Simulation summary

Crystal; Symmetry; System; Method; Remark; Barrier to splitting gaseous H2O in RPBE [eV]; Barrier to splitting adsorbed H2O in RPBE [eV]; Transition-state energy for splitting H2O in RPBE [eV]; Energy of H2O's fragments side by side in RPBE [eV]
orthorhombic Ga3 Ti2 Zn1; Cmmm, no. 65; (131) surface; RPBE; on (131), next to Ti; 0.17; 0.58; 0.171; -0.99